DFT results

Formula	System	Functional	Remark	Result
O vacancy near the interface of SiO2 on the polar faces of GaN	interface 1 between GaN (Ga face, (0001)) and amorphous SiO2, 4.4 Å into the SiO2, 2 Si nearest neighbours	HISS	one site in one model; one charge is only metastable; the defect moves or rebonds away from this site; not converged with the cell's size; the same calculation in HSE06 missed its lab check	transition level above valence band of GaN (+2/0) 4.22 eV
Ga vacancy near the interface of Al2O3 on GaN(0001)	0.8 Å into GaN from interface 1, Ga-polarity (0001) face of GaN touching Al2O3, 3 bonds to N and 1 to O	DFT-r2SCAN	one site in one model; a metastable level in HSE06; a broken-symmetry spin state; the same calculation in HSE06 missed its lab check	transition level above valence band of GaN (0/-1) 0.56 eV